When CH2CHCHCH* dissociation to CH2CHCHC* + H* at the (10-11) surface of ruthenium is calculated with harmonic transition-state theory on optB88-vdW//rev-vdW-DF2 (remark: the same calculation in rev-vdW-DF2 missed its lab check on barriers), the log10 k_fwd (s⁻¹) at 200 °C is 11.2, the log10 k_fwd (s⁻¹) at 300 °C is 11.5, the log10 k_fwd (s⁻¹) at 400 °C is 11.7 and the log10 of the reverse rate coefficient in s⁻¹ per surface site at 300 °C, for unit coverages of the reacting species is 5.8.

When BHCl2* dissociation to BHCl* + Cl* at the (321) surface of molybdenum is calculated with harmonic transition-state theory on rev-vdW-DF2 (remark: this method missed its lab check on barriers), the log10 k_fwd (s⁻¹) at 200 °C is 12.3, the log10 k_fwd (s⁻¹) at 300 °C is 12.4, the log10 k_fwd (s⁻¹) at 400 °C is 12.5, the log10 of the reverse rate coefficient in s⁻¹ per surface site at 300 °C, for unit coverages of the reacting species is 0.1 and the log10 of the reaction probability per gas-surface collision at 300 °C is 0.0.